First-principles data

interstitial Cu at the Σ5 (001) twist grain boundary in diamond-cubic Si, most stable site, charge +1, one solute atom per 1.48 nm² | r2SCAN (remark: no finite-size charge correction) | smallest Cu-Si spacing around the Cu solute 2.41 Å | Voronoi volume of the Cu solute 15.5 Å³